formula; symmetry; system; theory; remark; surface energy σ [J/m²]
rhombohedral Al1 In1 O2; R-3m; (0001)-oriented surface; r2SCAN; -; 0.56
cubic Ag2 Ir2 O7; Fd-3m; (331)-oriented surface; r2SCAN; -; 1.34
orthorhombic Al2 La1 O6 Y1; Pmc21; (010)-oriented surface; r2SCAN; -; 1.57
orthorhombic Er1 Ge2 Rh3; Imma; (011)-oriented surface; r2SCAN; -; 1.83
hexagonal B2 S4 W1; P-6; (11-22)-oriented surface; r2SCAN+rVV10; may be polar; 1.17
BaPbCo2Fe2F12; Cc; (11-1) surface; r2SCAN; may be polar; 0.53
tetragonal Ag15 Ge8 Mg8 Se32 Tl1; P-4; (110)-oriented surface; r2SCAN; may be polar; 0.41
monoclinic Ca1 Lu1 Si2; P21/m; (10-2)-oriented surface; r2SCAN; -; 1.12
rhombohedral C2 Ti1 W1; R3m; (01-12)-oriented surface; r2SCAN; -; 2.93
monoclinic Ca1 F1 Na1 O4 Si1 Sr1; P21/c; (001)-oriented surface; r2SCAN; -; 0.85
monoclinic C9 Ta10; C2/m; (023)-oriented surface; r2SCAN; -; 3.01
hexagonal Ag2 Ga1 O3; P63/mcm; (11-20)-oriented surface; r2SCAN; -; 0.57